DFT results

formula & symmetry & case & method & result \\
\hline
weberite-type Na2ZnAlF7 & - & mobile electrons & r2SCAN+SOC & maximum PF/τ at 300 K 3.1 ×10¹⁰ W/(m K² s); maximum PF/τ at 600 K 8.7 ×10¹⁰ W/(m K² s); maximum PF/τ at 900 K 16 ×10¹⁰ W/(m K² s) \\
InAl2As3 & Cc, No. 9 & holes & r2SCAN+SOC & maximum power factor per unit relaxation time (PF/τ) for Seebeck magnitudes ≥ 100 μV/K at 300 K 8.4 ×10¹⁰ W/(m K² s); maximum power factor per unit relaxation time (PF/τ) for Seebeck magnitudes ≥ 100 μV/K at 600 K 33 ×10¹⁰ W/(m K² s) \\